Crystal; Space group; Functional; Atomic volume [Å3/atom]
Li3Ca2SbO6; Fddd; DFT-HSE06; 11.7